Calculated properties

When the reaction Ru(dmbd)(CO)3 → Ru(dmbd)(CO)2* + CO* (Ru(dmbd)(CO)3 = tricarbonyl(2,3-dimethylbutadiene)ruthenium) at a full inhibitor layer of butanethiol (bound by BuSH → C4H9S* + ½ H2; 6.1 per nm²), less one molecule per cell, on clean Cu(111) surface (1.48 nm² periodic slab, gas held at 10 Pa) is calculated with transition-state theory on optB88-vdW//r²SCAN+rVV10 (remark: not checked against measurements; a higher saddle may lie on the way; from a constrained structure, not a true saddle; the inhibitors move aside, over an unknown barrier; the product can fall back, so it assumes a further step that takes 1 s; the top may be a constrained point on the way into the layer; with estimated vibrations), the log10 of the net turnover frequency in s⁻¹ at 150 °C, neglecting competing reactions is -28.5, the log10 of the net turnover frequency in s⁻¹ at 250 °C, neglecting competing reactions is -25.2 and the log10 of the net turnover frequency in s⁻¹ at 350 °C, neglecting competing reactions is -23.8. When the reaction OH* + imidazole → N2C3H3* + H2O on amorphous Al2O3 with 7.2 OH per nm² (1.11 nm² cell, gas at 10 Pa) is calculated with transition-state theory on optB88-vdW//r²SCAN+rVV10 (remark: r2SCAN+rVV10 missed its lab check on sticking probabilities; one patch of a glass that a learned potential made; other bonds change too; the slab has a lower form), the log10 of the net turnover frequency in s⁻¹ at 150 °C, neglecting competing reactions is -12.1, the log10 of the net turnover frequency in s⁻¹ at 250 °C, neglecting competing reactions is -6.7, the log10 of the net turnover frequency in s⁻¹ at 350 °C, neglecting competing reactions is -4.2 and the log10 of the net turnover frequency in s⁻¹ at 450 °C, neglecting competing reactions is -3.2. We ran transition-state theory on rev-vdW-DF2//r²SCAN+rVV10 on the reaction Hf(NMe2)4 → C8H23HfN4* + H* (by C-H scission; Hf(NMe2)4 = tetrakis(dimethylamido)hafnium) at a full inhibitor layer of butylphosphonic acid (bound by BuPO3H2 → PC4H10O3* + ½ H2; 5.4 per nm²), less one molecule per cell, on clean W(110) surface (1.48 nm² periodic slab, gas held at 10 Pa) (remark: not checked against measurements; from a constrained structure, not a true saddle; the final products' energy is unknown; the reference layer relaxed to a lower form; with estimated vibrations) and found that its log10 of the net turnover frequency in s⁻¹ at 150 °C, neglecting competing reactions is -53.3, its log10 of the net turnover frequency in s⁻¹ at 250 °C, neglecting competing reactions is -44.4 and its log10 of the net turnover frequency in s⁻¹ at 350 °C, neglecting competing reactions is -38.4. When the reaction Mo(PhEt)2 → Mo(PhEt)* + PhEt (Mo(PhEt)2 = bis(ethylbenzene)molybdenum) at a full inhibitor layer of acetylacetone (enol) (bound by Hacac + NH2* → C5H7O2* + NH3; 3.4 per nm²) on a-Si3N4 with 4.3 NH2/nm² and 4.3 NH/nm² (1.16 nm² periodic slab, gas held at 10 Pa) is calculated with transition-state theory on r²SCAN+rVV10 (remark: not checked against measurements; from a constrained structure, not a true saddle; its edge-sharing tetrahedra may be unusually reactive; one patch of a glass that a learned potential made; the final products' energy is unknown; the slab has a lower form; with estimated vibrations), the log10 of the net turnover frequency in s⁻¹ at 150 °C, neglecting competing reactions is -90.7, the log10 of the net turnover frequency in s⁻¹ at 250 °C, neglecting competing reactions is -74.1 and the log10 of the net turnover frequency in s⁻¹ at 350 °C, neglecting competing reactions is -62.7. We ran transition-state theory on optB88-vdW//r²SCAN+rVV10 on the reaction RuCp2 → C10H9Ru* + H* (by C-H scission; RuCp2 = bis(cyclopentadienyl)ruthenium) at a full inhibitor layer of butanal (bound by butanal → C4H7O* + ½ H2; 3.8 per nm²), less one molecule per cell, on clean Ru(0001) surface (1.57 nm² periodic slab, gas held at 10 Pa) (remark: not checked against measurements; assumes that the H is carried off; the inhibitors move aside, over an unknown barrier; with estimated vibrations) and found that its log10 of the net turnover frequency in s⁻¹ at 150 °C, neglecting competing reactions is 4.2, its log10 of the net turnover frequency in s⁻¹ at 250 °C, neglecting competing reactions is 4.2 and its log10 of the net turnover frequency in s⁻¹ at 350 °C, neglecting competing reactions is 4.0. We ran transition-state theory on r²SCAN+rVV10 on the reaction O-H* + Ru(chd)(CO)3 → O-Ru(CO)3(chd·H)* (Ru(chd)(CO)3 = tricarbonyl(1,3-cyclohexadiene)ruthenium) at a full inhibitor layer of trimethoxy(propyl)silane (bound by Si(nPr)(OMe)3 + H* → SiC5H13O2* + CH4O; 2.8 per nm²) on amorphous SiO2 with 4.1 OH/nm² (1.45 nm² periodic slab, gas held at 10 Pa) (remark: not checked against measurements; from a constrained structure, not a true saddle; one patch of a glass that a learned potential made; the final products' energy is unknown; the slab has a lower form; with estimated vibrations) and found that its log10 of the net turnover frequency in s⁻¹ at 150 °C, neglecting competing reactions is -62.7, its log10 of the net turnover frequency in s⁻¹ at 250 °C, neglecting competing reactions is -51.0 and its log10 of the net turnover frequency in s⁻¹ at 350 °C, neglecting competing reactions is -43.1. We ran transition-state theory on HSE06-D3(BJ)//r²SCAN+rVV10 on the reaction O-H* + Hf(NMe2)4 → O-Hf(NMe2)3* + HNMe2 (Hf(NMe2)4 = tetrakis(dimethylamido)hafnium) at a full inhibitor layer of butylamine (bound by BuNH2 + OH* → C4H10N* + H2O; 4.2 per nm²), less one molecule per cell, on amorphous HfO2 with 6.7 OH/nm² (1.19 nm² periodic slab, gas held at 10 Pa) (remark: not checked against measurements; from a constrained structure, not a true saddle; one patch of a glass that a learned potential made; the separated products may be too high; the top may be a constrained point on the way into the layer; with estimated vibrations) and found that its log10 of the net turnover frequency in s⁻¹ at 150 °C, neglecting competing reactions is -5.9, its log10 of the net turnover frequency in s⁻¹ at 250 °C, neglecting competing reactions is -6.3 and its log10 of the net turnover frequency in s⁻¹ at 350 °C, neglecting competing reactions is -6.5. When the reaction O-[C5H13O2Si]* + Hf(NMe2)4 → O-Hf(NMe2)3* + [C5H13O2Si]NMe2 (Hf(NMe2)4 = tetrakis(dimethylamido)hafnium) at a full inhibitor layer of trimethoxy(propyl)silane (bound by Si(nPr)(OMe)3 + H* → SiC5H13O2* + CH4O; 1.8 per nm²) on TiN(111), with a full layer of O in the places of the next N, and H on one O in three (1.62 nm² cell, gas at 10 Pa) is calculated with transition-state theory on optB88-vdW//r²SCAN+rVV10 (remark: not checked against measurements; from a constrained structure, not a true saddle; other bonds change too; the final products' energy is unknown; with estimated vibrations), the log10 of the net turnover frequency in s⁻¹ at 150 °C, neglecting competing reactions is -46.9, the log10 of the net turnover frequency in s⁻¹ at 250 °C, neglecting competing reactions is -38.9 and the log10 of the net turnover frequency in s⁻¹ at 350 °C, neglecting competing reactions is -33.5. When the reaction MoO2Cl2 → MoOCl2* + O* at a full inhibitor layer of acetylacetone (enol) (bound by Hacac → C5H7O2* + ½ H2; 3.3 per nm²) on clean Mo(110) surface (1.54 nm² periodic slab, gas held at 10 Pa) is calculated with transition-state theory on r²SCAN+rVV10 (remark: not checked against measurements; from a constrained structure, not a true saddle; the adsorbed precursor is ionized, so this holds only at about one per cell; the inhibitors move aside, over an unknown barrier; the product can fall back, so it assumes a further step that takes 1 s; the top may be a constrained point on the way into the layer; with estimated vibrations), the log10 of the net turnover frequency in s⁻¹ at 250 °C, neglecting competing reactions is 2.8, the log10 of the net turnover frequency in s⁻¹ at 400 °C, neglecting competing reactions is 1.6 and the log10 of the net turnover frequency in s⁻¹ at 550 °C, neglecting competing reactions is -1.0.